Computed values

crystal	space group	functional	result	experiment
CsTlSn2Te6	#1	DFT-r2SCAN	calculated smallest valence-to-conduction band separation at the same k-point 1.11 eV	-
Li4TlY3O8	#115	DD-r2SCANH with spin-orbit coupling	calculated band gap 3.05 eV	-
K7Mn2O6Br3	#8	DFT-r2SCAN	max. atomic moment 2.40 Bohr magnetons; spontaneous magnetization 0.00 T; energy advantage of parallel spin alignment over the best alternative arrangement -166.8 meV per magnetic atom	-
Cu2ZnTiS4	#31	DFT-HSE06	calculated band gap 1.88 eV	-
CsCl-type LaHg	Pm-3m	DFT-r2SCAN	magnetic moment per atom 0.19 Bohr magnetons per atom	-
MnThN2	#152	DFT-r2SCAN	ΔH_f -1.26 eV per atom	-
AgTaO3	#167	DFT-r2SCAN	ρ 9.23 g/cm3; atomization energy per atom 6.10 eV per atom	AgTaO3 (perovskite type): density 9.244 g/cm³ (X-ray cell volume)
1T-NbSe2	-	r2SCAN+rVV10	ΔH_f -0.96 eV per atom	-